VZn2BiO6 (space group P-1) by r2SCAN → ε∞ 4.60, lowest zone-centre optical mode frequency 65 cm^-1, highest Γ-point phonon frequency including LO–TO splitting 916 cm^-1